Relaxed structures from a DFT study of atomic O adsorbed on Si-terminated Mo3Si(110) precovered with 14.8 O per nm²

They can include metastable forms and reference structures, such as a clean host or a free molecule. Learned potentials proposed many of the starting structures, and made any amorphous part.

A slab (Mo48O21Si24), relaxed in rev-vdW-DF2 with the first 32 atoms held:
93
Lattice="11.9807 0 0 -3.9936 11.2955 0 0 0 22.5" pbc="T T F"
Si 5.99 0 6
Si 9.984 1.412 6
Si 1.997 2.824 6
Si 5.99 4.236 6
Si -1.997 5.648 6
Si 1.997 7.06 6
Si 5.99 8.472 6
Si -1.997 9.884 6
Mo 0.499 0.706 6.865
Mo 3.494 0.706 6.865
Mo -0.499 3.53 6.865
Mo 8.486 3.53 6.865
Mo 4.493 6.354 6.865
Mo 7.488 6.354 6.865
Mo 0.499 9.178 6.865
Mo 3.494 9.178 6.865
Mo 7.987 0.706 7.729
Mo 5.99 2.118 7.729
Mo 3.994 3.53 7.729
Mo 1.997 4.942 7.729
Mo 0 6.354 7.729
Mo -1.997 7.766 7.729
Mo 7.987 9.178 7.729
Mo 5.99 10.589 7.729
Mo 1.498 2.118 8.594
Mo 10.483 2.118 8.594
Mo 6.489 4.942 8.594
Mo 9.485 4.942 8.594
Mo 2.496 7.766 8.594
Mo 5.491 7.766 8.594
Mo -1.498 10.589 8.594
Mo 1.498 10.589 8.594
Si -0.007 4.274 9.442
Si 3.944 5.661 9.386
Si 8.071 7.061 9.438
Si 0.016 8.446 9.441
Si 3.985 9.897 9.442
Si 7.979 11.271 9.447
Si 4.018 1.446 9.484
Si 7.941 2.845 9.457
Mo 2.507 3.56 10.343
Mo 6.547 9.239 10.334
Mo 9.441 0.612 10.37
Mo 6.5 0.796 10.429
Mo -1.433 6.399 10.389
Mo -2.535 9.176 10.37
Mo 5.396 3.526 10.48
Mo 1.513 6.274 10.465
Mo 6.03 6.482 10.924
Mo -0.024 2.085 11.012
Mo -0.034 10.574 11.049
Mo 1.991 0.736 11.096
Mo 9.925 3.462 11.1
Mo 4.077 7.877 11.139
Mo 2.013 9.241 11.104
Mo 8.001 4.963 11.291
O 5.127 5.018 12.023
Mo 7.649 2.252 12.103
Mo 0.434 4.621 12.113
Mo 8.361 7.753 12.065
Mo -0.399 7.999 12.105
Mo 4.256 1.948 12.242
Mo 7.477 10.512 12.209
Mo 4.515 10.639 12.295
Mo 3.163 4.542 12.477
Si -1.772 5.733 12.781
Si 2.002 7.043 12.864
O -0.439 9.977 13.005
O 2.506 9.955 12.994
Si 6.1 0.265 13.089
O 2.43 1.351 13.116
O 9.457 2.741 13.103
O 8.627 5.934 13.127
O 4.609 8.578 13.099
Si -2.081 9.764 13.102
Si 10.649 1.605 13.225
O 7.139 3.966 13.201
Si 5.93 7.58 13.25
Si 1.09 2.295 13.325
O 10.062 0.062 13.53
O -2.063 8.149 13.54
O 7.595 0.803 13.617
O 1.664 3.825 13.647
Si 5.742 4.682 13.588
O 7.178 8.601 13.569
O 3.106 6.204 13.694
O 0.751 7.608 13.722
O -0.702 5.047 13.766
O -3.179 10.667 13.816
O 4.877 0.913 13.882
O 4.498 3.657 13.892
O 5.856 6.205 14.218
O -0.156 1.956 14.359

A slab (Mo48O21Si24), relaxed in rev-vdW-DF2 with the first 32 atoms held:
93
Lattice="11.9807 0 0 -3.9936 11.2955 0 0 0 22.5" pbc="T T F"
Si 5.99 0 6
Si 9.984 1.412 6
Si 1.997 2.824 6
Si 5.99 4.236 6
Si -1.997 5.648 6
Si 1.997 7.06 6
Si 5.99 8.472 6
Si -1.997 9.884 6
Mo 0.499 0.706 6.865
Mo 3.494 0.706 6.865
Mo -0.499 3.53 6.865
Mo 8.486 3.53 6.865
Mo 4.493 6.354 6.865
Mo 7.488 6.354 6.865
Mo 0.499 9.178 6.865
Mo 3.494 9.178 6.865
Mo 7.987 0.706 7.729
Mo 5.99 2.118 7.729
Mo 3.994 3.53 7.729
Mo 1.997 4.942 7.729
Mo 0 6.354 7.729
Mo -1.997 7.766 7.729
Mo 7.987 9.178 7.729
Mo 5.99 10.589 7.729
Mo 1.498 2.118 8.594
Mo 10.483 2.118 8.594
Mo 6.489 4.942 8.594
Mo 9.485 4.942 8.594
Mo 2.496 7.766 8.594
Mo 5.491 7.766 8.594
Mo -1.498 10.589 8.594
Mo 1.498 10.589 8.594
Si 3.982 1.452 9.431
Si 0.051 4.244 9.427
Si 4.003 5.65 9.432
Si 7.93 2.823 9.456
Si 7.968 7.074 9.47
Si -0.011 8.44 9.466
Si 4.031 9.908 9.481
Si 7.959 11.275 9.46
Mo 6.498 0.737 10.305
Mo -1.463 6.39 10.334
Mo 5.474 3.498 10.432
Mo 2.574 3.591 10.367
Mo 1.45 6.341 10.374
Mo -2.535 9.078 10.385
Mo 9.439 0.696 10.522
Mo 6.516 9.268 10.483
Mo 9.932 3.65 10.922
Mo 0.009 10.568 11.011
Mo 1.949 0.608 11.092
Mo 0.09 2.17 11.062
Mo 5.993 6.416 11.127
Mo 3.958 7.735 11.057
Mo 2.013 9.228 11.107
Mo 8.068 5.016 11.202
O 10.21 1.95 12.001
Mo 4.462 1.84 12.08
Mo 0.356 4.864 12.051
Mo 3.543 5.159 12.115
Mo -0.518 7.689 12.199
Mo 4.282 10.514 12.209
Mo 7.705 10.763 12.218
Mo 7.23 1.935 12.253
Mo 8.516 7.793 12.318
Si 2.145 2.798 12.723
Si 5.909 4.306 12.88
O 6.464 7.108 13.029
O 3.51 7.154 13.013
O 0.545 2.969 13.06
O 8.638 5.754 13.129
Si 1.876 6.904 13.112
Si 6.12 8.737 13.085
O 2.462 9.897 13.101
O -2.435 11.202 13.121
Si 9.905 4.664 13.27
Si -1.246 10.067 13.263
Si 1.168 10.891 13.324
O 1.893 5.286 13.539
O 8.495 0.989 13.616
O 5.757 1.125 13.58
O 7.106 3.516 13.603
O -0.805 5.689 13.551
O -1.867 8.536 13.554
O 7.645 9.186 13.632
Si 9.979 1.695 13.691
O 3.264 2.202 13.714
O 4.637 4.746 13.77
O 0.797 7.838 13.811
O 4.921 9.472 13.843
O 11.114 0.587 13.892
O 9.924 3.274 14.222
O -0.058 10.483 14.36

A slab (Mo48O21Si24), relaxed in rev-vdW-DF2 with the first 32 atoms held:
93
Lattice="11.9807 0 0 -3.9936 11.2955 0 0 0 22.5" pbc="T T F"
Si 5.99 0 6
Si 9.984 1.412 6
Si 1.997 2.824 6
Si 5.99 4.236 6
Si -1.997 5.648 6
Si 1.997 7.06 6
Si 5.99 8.472 6
Si -1.997 9.884 6
Mo 0.499 0.706 6.865
Mo 3.494 0.706 6.865
Mo -0.499 3.53 6.865
Mo 8.486 3.53 6.865
Mo 4.493 6.354 6.865
Mo 7.488 6.354 6.865
Mo 0.499 9.178 6.865
Mo 3.494 9.178 6.865
Mo 7.987 0.706 7.729
Mo 5.99 2.118 7.729
Mo 3.994 3.53 7.729
Mo 1.997 4.942 7.729
Mo 0 6.354 7.729
Mo -1.997 7.766 7.729
Mo 7.987 9.178 7.729
Mo 5.99 10.589 7.729
Mo 1.498 2.118 8.594
Mo 10.483 2.118 8.594
Mo 6.489 4.942 8.594
Mo 9.485 4.942 8.594
Mo 2.496 7.766 8.594
Mo 5.491 7.766 8.594
Mo -1.498 10.589 8.594
Mo 1.498 10.589 8.594
Si 11.951 0 9.444
Si 3.97 1.451 9.418
Si 7.925 2.83 9.442
Si 0.035 4.275 9.415
Si 4.006 5.661 9.433
Si 7.98 7.046 9.501
Si -0.025 8.436 9.473
Si 4.031 9.889 9.469
Mo 6.494 0.735 10.281
Mo 5.449 3.495 10.396
Mo 2.582 3.615 10.364
Mo -1.475 6.387 10.36
Mo 1.454 6.353 10.382
Mo -2.582 9.112 10.364
Mo 9.383 0.681 10.459
Mo 6.511 9.278 10.488
Mo 0.163 2.268 11.027
Mo 9.945 3.554 10.957
Mo -0.01 10.571 11.012
Mo 1.964 0.627 11.083
Mo 6.004 6.404 11.122
Mo 3.959 7.734 11.059
Mo 2.012 9.237 11.1
Mo 8.041 4.888 11.31
O 10.423 1.641 12.04
Mo 4.47 1.853 12.052
Mo 0.365 4.867 12.07
Mo 3.505 5.186 12.139
Mo 7.293 1.958 12.157
Mo -0.5 7.806 12.15
Mo 4.266 10.509 12.188
Mo 8.525 7.79 12.297
Mo 7.539 10.999 12.26
Si 2.185 2.807 12.733
Si 5.795 4.345 12.813
O 3.492 7.184 13.02
Si 6.112 8.72 13.006
O 0.586 2.978 13.069
O 8.746 5.815 13.09
Si 1.851 6.955 13.1
O 6.503 7.103 13.057
O 2.447 9.934 13.109
O -2.503 11.29 13.12
O 7.247 3.786 13.272
Si 9.945 4.638 13.271
Si -1.293 10.167 13.257
Si 1.172 10.953 13.321
O 5.792 1.19 13.545
O 1.885 5.341 13.546
O -1.866 8.611 13.521
O 7.653 9.279 13.461
O 8.473 1.001 13.574
O -0.744 5.579 13.628
O 3.3 2.198 13.716
Si 9.965 1.65 13.753
O 4.605 4.705 13.827
O 0.754 7.879 13.793
O 4.939 9.46 13.808
O 11.043 0.525 14.127
O 9.903 3.234 14.213
O -0.081 10.568 14.34

A slab (Mo48O20Si24), relaxed in rev-vdW-DF2 with the first 32 atoms held:
92
Lattice="11.9807 0 0 -3.9936 11.2955 0 0 0 22.5" pbc="T T F"
Si 5.99 0 6
Si 9.984 1.412 6
Si 1.997 2.824 6
Si 5.99 4.236 6
Si -1.997 5.648 6
Si 1.997 7.06 6
Si 5.99 8.472 6
Si -1.997 9.884 6
Mo 0.499 0.706 6.865
Mo 3.494 0.706 6.865
Mo -0.499 3.53 6.865
Mo 8.486 3.53 6.865
Mo 4.493 6.354 6.865
Mo 7.488 6.354 6.865
Mo 0.499 9.178 6.865
Mo 3.494 9.178 6.865
Mo 7.987 0.706 7.729
Mo 5.99 2.118 7.729
Mo 3.994 3.53 7.729
Mo 1.997 4.942 7.729
Mo 0 6.354 7.729
Mo -1.997 7.766 7.729
Mo 7.987 9.178 7.729
Mo 5.99 10.589 7.729
Mo 1.498 2.118 8.594
Mo 10.483 2.118 8.594
Mo 6.489 4.942 8.594
Mo 9.485 4.942 8.594
Mo 2.496 7.766 8.594
Mo 5.491 7.766 8.594
Mo -1.498 10.589 8.594
Mo 1.498 10.589 8.594
Si 3.987 1.457 9.424
Si 0.045 4.239 9.434
Si 4 5.651 9.434
Si 7.966 11.29 9.427
Si 7.933 2.823 9.461
Si 7.972 7.068 9.469
Si -0.011 8.438 9.472
Si 4.034 9.917 9.49
Mo 6.509 0.741 10.312
Mo -1.474 6.382 10.34
Mo 5.466 3.502 10.42
Mo 2.569 3.598 10.367
Mo 1.441 6.345 10.382
Mo -2.535 9.081 10.376
Mo 6.514 9.252 10.444
Mo 9.456 0.713 10.534
Mo 9.928 3.611 10.946
Mo 0.009 10.575 11.008
Mo 1.968 0.631 11.069
Mo 0.095 2.164 11.075
Mo 5.992 6.418 11.122
Mo 3.958 7.734 11.056
Mo 2.014 9.238 11.114
Mo 8.062 4.994 11.209
Mo 4.467 1.853 12.071
O 10.275 1.9 12.065
Mo 0.341 4.87 12.059
Mo 3.529 5.171 12.119
Mo 7.699 10.716 12.102
Mo 7.299 1.954 12.239
Mo -0.536 7.7 12.198
Mo 4.3 10.528 12.223
Mo 8.501 7.816 12.328
Si 2.159 2.817 12.727
Si 5.879 4.318 12.867
O 6.473 7.143 13.027
O 3.498 7.166 13.017
O 0.556 2.959 13.069
O 8.627 5.8 13.105
Si 1.863 6.919 13.109
Si 6.094 8.761 13.083
O 2.462 9.924 13.101
O -2.509 11.215 13.094
Si -1.275 10.108 13.237
Si 9.887 4.702 13.272
Si 1.168 10.922 13.317
O 1.875 5.303 13.544
O -0.822 5.739 13.532
O -1.887 8.574 13.548
O 8.521 0.987 13.581
O 5.769 1.154 13.564
O 7.107 3.552 13.561
O 7.606 9.276 13.614
O 3.268 2.2 13.714
O 4.622 4.755 13.779
O 0.79 7.865 13.8
Si 10.064 1.668 13.862
O 4.9 9.472 13.869
O 9.865 3.34 14.212
O -0.084 10.525 14.334
